| crystal | system | theory | remark | in-plane stress along the cell's 5.24 Å edge (of the equally strained bulk crystal, positive if tensile) [GPa] | in-plane stress perpendicular to the cell's 5.24 Å edge (of the equally strained bulk crystal, positive if tensile) [GPa] | in-plane shear stress magnitude along the cell's 5.24 Å edge (of the equally strained bulk crystal) [GPa] |
|---|---|---|---|---|---|---|
| substrate-free ZrO2 film 6 cation layers thick, cut parallel to the (100) plane of the antipolar Pbca crystal | indexed with a = 10.1 Å, b = 5.3 Å, c = 5.1 Å, clean slab biaxially strained by +3% | r²SCAN+rVV10 | not checked against measurements | 10.77 | 11.70 | 0.00 |